Crystal  Space group  Method  Surface energy [J/m²]
(10-11) hexagonal TiRuP surface  P-62m  r2SCAN+rVV10  2.39
(0001) trigonal Li6Al2Si surface  P-3m1  DFT (PBEsol)  0.66
(111) orthorhombic TiTaO3N surface  P212121  DFT (r2SCAN)  1.39
(101) orthorhombic manganese orthogermanate surface  Pbam  r2SCAN+U  1.01